{"compound": "MgScSe2I", "space_group": "I-4m2", "method": "DFT (LDA)", "hole effective mass mh* harmonically averaged over directions [m_0]": 1.110, "C11 [GPa]": 60.73, "C12 [GPa]": 35.39, "C13 [GPa]": 45.54, "C33 [GPa]": 99.82}
{"compound": "AuCu5I6", "space_group": "P3m1", "method": "DFT (LDA)", "hole effective mass mh* harmonically averaged over directions [m_0]": 0.400}